1. InAl$_2$N$_3$ in Cmc2$_1$: AFQMC on cohesion (with the RPA's size correction) cohesive energy by AFQMC 5.18 eV per atom, share of the cohesive energy that comes from correlation 40 %
2. rock-salt NaF: AFQMC on cohesion (with the RPA's size correction) cohesive energy by AFQMC 4.014 eV per atom, share of the cohesive energy that comes from correlation 28 %; vs measured: cohesive energy 3.95 eV per atom (six-coordinate structure)
3. Sr3Al2O6 in I4/mmm: AFQMC on cohesion (with the RPA's size correction) cohesive energy by AFQMC 5.784 eV per atom, share of the cohesive energy that comes from correlation 32 %
4. ScAl(BO3)2 in R-3: AFQMC on cohesion (with the RPA's size correction) cohesive energy by AFQMC 6.78 eV per atom, share of the cohesive energy that comes from correlation 28 %
5. Ca$_3$Al$_2$O$_6$ in I4/mmm: AFQMC on cohesion (with the RPA's size correction) cohesive energy by AFQMC 5.891 eV per atom, share of the cohesive energy that comes from correlation 31 %
6. CaAgPO$_4$ in Cmcm: AFQMC on cohesion (with the RPA's size correction) cohesive energy by AFQMC 5.164 eV per atom, share of the cohesive energy that comes from correlation 36 %
7. AgMgF$_3$ in R$\bar{3}$c: AFQMC on cohesion (with the RPA's size correction) cohesive energy by AFQMC 4.192 eV per atom, share of the cohesive energy that comes from correlation 27 %
8. Ca$_2$Si$_2$AsP$_3$ in C2: AFQMC on cohesion (with the RPA's size correction) cohesive energy by AFQMC 4.08 eV per atom, share of the cohesive energy that comes from correlation 43.3 %
9. CsNaZn3O4 in Cm: AFQMC on cohesion (with the RPA's size correction) cohesive energy by AFQMC 3.49 eV per atom, share of the cohesive energy that comes from correlation 45 %
10. Zn$_2$As$_2$O$_7$ in C2/m: AFQMC on cohesion (with the RPA's size correction) cohesive energy by AFQMC 4.10 eV per atom, share of the cohesive energy that comes from correlation 48 %
11. BaMg$_2$Cl$_6$ in P$\bar{3}$1m: AFQMC on cohesion (with the RPA's size correction) cohesive energy by AFQMC 3.916 eV per atom, share of the cohesive energy that comes from correlation 23 %
12. AgZnGaS$_3$ in Cm: AFQMC on cohesion (with the RPA's size correction) cohesive energy by AFQMC 3.473 eV per atom, share of the cohesive energy that comes from correlation 41 %
13. CaZn2N2 in P-3m1: AFQMC on cohesion (with the RPA's size correction) cohesive energy by AFQMC 3.397 eV per atom, share of the cohesive energy that comes from correlation 56 %
14. As$_2$Cl in C2/m: AFQMC on cohesion (with the RPA's size correction) cohesive energy by AFQMC 2.76 eV per atom, share of the cohesive energy that comes from correlation 69 %
15. Bi$_2$Sn$_2$Te$_2$S$_3$ in P$\bar{3}$m1: AFQMC on cohesion (with the RPA's size correction) cohesive energy by AFQMC 3.283 eV per atom, share of the cohesive energy that comes from correlation 70 %
16. ZnAl$_2$GeN$_4$ in I$\bar{4}$2m: AFQMC on cohesion (with the RPA's size correction) cohesive energy by AFQMC 4.98 eV per atom, share of the cohesive energy that comes from correlation 41.1 %
17. c-BP: AFQMC on cohesion (with the RPA's size correction) cohesive energy by AFQMC 5.26 eV per atom, share of the cohesive energy that comes from correlation 35 %; vs measured: cohesive energy 984 kJ/mol (heats of formation)
18. MgBe$_2$Te$_3$ in Cc: AFQMC on cohesion (with the RPA's size correction) cohesive energy by AFQMC 3.298 eV per atom, share of the cohesive energy that comes from correlation 34 %
19. AlSbO$_4$ in Cmmm: AFQMC on cohesion (with the RPA's size correction) cohesive energy by AFQMC 5.23 eV per atom, share of the cohesive energy that comes from correlation 42.1 %
20. Na$_2$SiP$_2$ in Ibam: AFQMC on cohesion (with the RPA's size correction) cohesive energy by AFQMC 3.302 eV per atom, share of the cohesive energy that comes from correlation 45 %
21. BaCa$_2$Br$_6$ in P$\bar{3}$1m: AFQMC on cohesion (with the RPA's size correction) cohesive energy by AFQMC 3.959 eV per atom, share of the cohesive energy that comes from correlation 22 %
22. CaGeN in C2/m: AFQMC on cohesion (with the RPA's size correction) cohesive energy by AFQMC 4.05 eV per atom, share of the cohesive energy that comes from correlation 52.3 %
23. CaMgS$_2$ in R$\bar{3}$m: AFQMC on cohesion (with the RPA's size correction) cohesive energy by AFQMC 4.418 eV per atom, share of the cohesive energy that comes from correlation 29 %
24. NaLiCdO$_2$ in P3m1: AFQMC on cohesion (with the RPA's size correction) cohesive energy by AFQMC 3.36 eV per atom, share of the cohesive energy that comes from correlation 45 %